DFT results

Nb₂Co₂GaSb (space group I4̄2d) / DFT (r2SCAN) / formation energy per atom -0.41 eV/atom
Sr₄In₂Ga (space group R3̄m), (101̄1) slab, t_film = 4.8 Å / DFT (r2SCAN) / electron work function 2.37 eV